Task: estimate the PET-MAD, by classical dynamics at 300 K result for Nb5Cu4Si4 in I4/m, #87 (temperature: 1600).
Answer: linear thermal expansion at 300 K in dynamics under a universal potential 8.6 10⁻⁶/K